Computed values

formula	symmetry	functional	remark	maximum zone-center phonon frequency (no LO-TO splitting) [cm-1]
Br6KSr2Tl	R3	DFT-PBEsol	without LO-TO splitting	147
PtRuW2	I4/mmm	SevenNet-l3i5 (machine-learned potential)	without LO-TO splitting	190